{"compound": "ordered ZrW0.5Mo1.5", "space_group": "R-3m", "system": "neutral W_Zr center, cell size N_atoms = 24", "method": "r2SCAN", "average outward movement of the atoms coordinating the defect site [Å]": -0.022, "maximum atomic displacement in the host lattice [Å]": 0.034}
{"compound": "La2ScPt4Ga3", "space_group": "P-4m2", "system": "neutral Pt-on-Ga antisite (8-fold site), 30-atom cell", "method": "r2SCAN", "average outward movement of the atoms coordinating the defect site [Å]": 0.035, "maximum atomic displacement in the host lattice [Å]": 0.186}
{"compound": "ordered TiPtGe0.75Si0.25", "space_group": "R3m", "system": "neutral V_Pt center (site 3 of 4), cell size N_atoms = 36", "method": "r2SCAN", "average outward movement of the atoms coordinating the defect site [Å]": -0.140, "maximum atomic displacement in the host lattice [Å]": 0.356}
{"compound": "Sc4PtZn2Ga", "space_group": "R-3m", "system": "neutral Zn_Sc center (8-fold site), cell size N_atoms = 32", "method": "r2SCAN", "average outward movement of the atoms coordinating the defect site [Å]": -0.078, "maximum atomic displacement in the host lattice [Å]": 0.279}
{"compound": "Fr5PtPoO2", "space_group": "P4/mmm", "system": "neutral O vacancy, 36-atom cell", "method": "r2SCAN", "average outward movement of the atoms coordinating the defect site [Å]": 0.071, "maximum atomic displacement in the host lattice [Å]": 0.161}
{"compound": "Cd2Zn4S3Se3", "space_group": "Pmm2", "system": "neutral V_Se center (site 2 of 3), cell size N_atoms = 24", "method": "r2SCAN", "average outward movement of the atoms coordinating the defect site [Å]": -0.216, "maximum atomic displacement in the host lattice [Å]": 0.929}
{"compound": "In2AlN3", "space_group": "P3m1", "system": "neutral V_Al center (site 1 of 2), cell size N_atoms = 36", "method": "r2SCAN", "average outward movement of the atoms coordinating the defect site [Å]": 0.560, "maximum atomic displacement in the host lattice [Å]": 0.627}
{"compound": "RuNiAl12", "space_group": "Amm2", "system": "neutral V_Al center (next to 9 Al and 2 Ni), cell size N_atoms = 28", "method": "r2SCAN", "average outward movement of the atoms coordinating the defect site [Å]": -0.061, "maximum atomic displacement in the host lattice [Å]": 0.295}
{"compound": "BiSbTe", "space_group": "Pnma", "system": "neutral Bi_Te center, cell size N_atoms = 24", "method": "r2SCAN", "average outward movement of the atoms coordinating the defect site [Å]": -0.056, "maximum atomic displacement in the host lattice [Å]": 0.146}
{"compound": "K2MgCoH6", "space_group": "P-3", "system": "neutral V_H center, cell size N_atoms = 30", "method": "r2SCAN", "average outward movement of the atoms coordinating the defect site [Å]": 0.118, "maximum atomic displacement in the host lattice [Å]": 0.177}
{"compound": "La2Ni2Zn", "space_group": "Immm", "system": "neutral V_Zn center, cell size N_atoms = 30", "method": "r2SCAN", "average outward movement of the atoms coordinating the defect site [Å]": 0.387, "maximum atomic displacement in the host lattice [Å]": 0.434}
{"compound": "CaAu2GaAl", "space_group": "P4/nmm", "system": "neutral V_Al center, cell size N_atoms = 30", "method": "r2SCAN", "average outward movement of the atoms coordinating the defect site [Å]": 0.000, "maximum atomic displacement in the host lattice [Å]": 0.106}